| compound | symmetry | case | theory | remark | result |
|---|---|---|---|---|---|
| alpha-quartz SiO₂ | P3₂21 | B_Si-P_Si, charge -1, spin 1/2, about C1 symmetry, nucleus: O with 1 P at 1.61 Å and 1 Si at 1.62 Å, 1.61 Å from the atom with the most spin, the lower in isotropic coupling's size of 2 such | PBEsol on HSE06 geometries | this charge is never the stable one | ¹⁷O hyperfine coupling (Axx + Ayy + Azz)/3 -25.0 MHz; b(¹⁷O) in A∥ = a + 2b -3.35 MHz; e²qQ/h for ¹⁷O -7.45 MHz; integrated spin magnetization in the atom's Voronoi volume 0.023 electrons |
| θ-Al₂O₃ | C2/m | V_Al, charge +1, spin 1, on the Al site with 4 O at a mean 1.77 Å, about C1 symmetry, nucleus: O with 1 O at 1.32 Å and 1 Al at 2.07 Å, 6.5 Å from the atom with the most spin | HSE06 | the state is in doubt | ¹⁷O hyperfine coupling (Axx + Ayy + Azz)/3 -27.4 MHz; b(¹⁷O) in A∥ = a + 2b -51.1 MHz; e²qQ/h for ¹⁷O 16.5 MHz; EFG asymmetry parameter η 0.76; integrated spin magnetization in the atom's Voronoi volume 0.588 electrons; net s-electron spin within the atom's projector augmented-wave sphere 0.011 electrons |
| monoclinic HfO2 | P21/c | Cu on Hf's site, charge 0, spin 1/2, about C1 symmetry, nucleus: O with 3 Hf at 2.06 to 2.16 Å and 1 O at 2.35 Å, 2.35 Å from the atom with the most spin | DD-PBE0 on HSE06 geometries | a lower, rearranged state exists | ¹⁷O hyperfine coupling (Axx + Ayy + Azz)/3 -34.9 MHz; b(¹⁷O) in A∥ = a + 2b -32.2 MHz; e²qQ/h for ¹⁷O -2.53 MHz; integrated spin magnetization in the atom's Voronoi volume 0.190 electrons |
| cubic In₂O₃ | - | Ca_In, charge 0, spin 1/2, on the In site with 6 O at a mean 2.18 Å, about C1 symmetry, nucleus: O with 4 In at 2.12 to 2.25 Å, 2.71 Å from the atom with the most spin | HSE06 | a lower, rearranged state exists | ¹⁷O hyperfine coupling (Axx + Ayy + Azz)/3 -8.06 MHz; b(¹⁷O) in A∥ = a + 2b -15.9 MHz; e²qQ/h for ¹⁷O -2.61 MHz; EFG asymmetry parameter η 0.20; integrated spin magnetization in the atom's Voronoi volume 0.089 electrons; net s-electron spin within the atom's projector augmented-wave sphere 0.002 electrons |
| Si2N2O | Cmc21 | O on N's site next to a vacancy of Si, charge -2, spin 1/2, about C1 symmetry, nucleus: O with 2 Si at 1.63 to 1.67 Å, 2.63 Å from the atom with the most spin | r2SCAN on HSE06 geometries | in a test radical the isotropic part was over 25% off the all-electron value | ¹⁷O hyperfine coupling (Axx + Ayy + Azz)/3 -2.34 MHz; b(¹⁷O) in A∥ = a + 2b -2.19 MHz |
| monoclinic ZrO2 | P21/c | interstitial C, charge +1, spin 1/2, about C1 symmetry, nucleus: O with 3 Zr at 2.02 to 2.13 Å, 2.56 Å from the atom with the most spin | DD-PBE0 on HSE06 geometries | this charge is never the stable one | ¹⁷O hyperfine coupling (Axx + Ayy + Azz)/3 -7.24 MHz; b(¹⁷O) in A∥ = a + 2b -2.29 MHz; integrated spin magnetization in the atom's Voronoi volume 0.014 electrons |
| β-Ga₂O₃ | - | Ni_Ga, charge -1, spin 1, on the Ga site with 6 O at a mean 2.00 Å, about Cs symmetry, nucleus: O with 2 Ga at 1.80 Å and 1 Ni at 2.01 Å, 2.01 Å from the atom with the most spin | r2SCAN on HSE06 geometries | in a test radical the isotropic part was over 25% off the all-electron value | ¹⁷O hyperfine coupling (Axx + Ayy + Azz)/3 -31.4 MHz; b(¹⁷O) in A∥ = a + 2b -3.62 MHz |
| cubic MgO | Fm3̄m | N_O, charge 0, spin 1/2, about D3d symmetry, nucleus: O with 6 Mg at 2.08 to 2.11 Å, 3.01 Å from the atom with the most spin, mean of 6 alike | r2SCAN on HSE06 geometries | in a test radical the isotropic part was over 25% off the all-electron value | ¹⁷O hyperfine coupling (Axx + Ayy + Azz)/3 1.96 MHz; b(¹⁷O) in A∥ = a + 2b -0.08 MHz |
| monoclinic InGaZnO₄ | P2/m | Hf_In-Oᵢ, Ga and Zn ordered in rows, charge +2, spin 1/2, on the In site with 6 O at a mean 2.19 Å, about Cs symmetry, nucleus: O with 1 O at 1.32 Å, 1 Ga at 2.22 Å and 1 Hf at 2.30 Å, part of the defect and with the most spin | PBEsol on HSE06 geometries | - | ¹⁷O hyperfine coupling (Axx + Ayy + Azz)/3 -18.2 MHz; b(¹⁷O) in A∥ = a + 2b -71.9 MHz; integrated spin magnetization in the atom's Voronoi volume 0.425 electrons |
| monoclinic HfZrO₄ | Pc | Fe_Hf, polar orthorhombic phase, Hf and Zr in alternate (001) planes, charge 0, spin 3, about C1 symmetry, nucleus: O with 1 Fe at 2.09 Å, 1 Hf at 2.31 Å and 1 Zr at 2.32 Å, 2.09 Å from the atom with the most spin | PBEsol on HSE06 geometries | a lower, rearranged state exists; not a gapped ground state in this method | ¹⁷O hyperfine coupling (Axx + Ayy + Azz)/3 -11.6 MHz; b(¹⁷O) in A∥ = a + 2b -13.2 MHz; e²qQ/h for ¹⁷O -8.11 MHz; integrated spin magnetization in the atom's Voronoi volume 0.700 electrons |
| cubic Y₂O₃ | - | V_Y, charge 0, spin 1/2, on the Y site with 6 O at a mean 2.28 Å, about C2 symmetry, nucleus: O with 4 Y at 2.29 to 2.31 Å, 2.87 Å from the atom with the most spin, mean of 2 alike | PBEsol on HSE06 geometries | - | ¹⁷O hyperfine coupling (Axx + Ayy + Azz)/3 -2.84 MHz; b(¹⁷O) in A∥ = a + 2b -4.91 MHz; e²qQ/h for ¹⁷O 1.04 MHz; integrated spin magnetization in the atom's Voronoi volume 0.030 electrons |
| wurtzite ZnO | P63mc | P on O's site, charge 0, spin 1/2, about C1 symmetry, nucleus: O with 4 Zn at 1.97 to 1.98 Å, 3.22 Å from the atom with the most spin | DD-PBE0 on HSE06 geometries | - | ¹⁷O hyperfine coupling (Axx + Ayy + Azz)/3 -24.6 MHz; b(¹⁷O) in A∥ = a + 2b -9.87 MHz; e²qQ/h for ¹⁷O -0.75 MHz; integrated spin magnetization in the atom's Voronoi volume 0.062 electrons |
| β-Si3N4 | P63/m | Mg on Si's site next to O on N's site, charge +1, spin 1, on the N site with 3 Si at a mean 1.74 Å, about C1 symmetry, nucleus: O with 2 Si at 1.68 to 1.71 Å and 1 Mg at 1.94 Å, part of the defect, 3.24 Å from the atom with the most spin | HSE06 | - | ¹⁷O hyperfine coupling (Axx + Ayy + Azz)/3 0.69 MHz; b(¹⁷O) in A∥ = a + 2b -0.19 MHz; e²qQ/h for ¹⁷O -5.25 MHz; EFG asymmetry parameter η 0.53; integrated spin magnetization in the atom's Voronoi volume 0.001 electrons; atomic p spin population ρp (PAW sphere) 0.001 electrons |